DFT results

Calculations on the (110) surface of L10 NiFe (space group P4/mmm) (7.0 Å film) with DFT (PBE) (remark: doubtful: it includes the strain energy of another functional's geometry) yield a specific surface energy of 2.59 J/m2.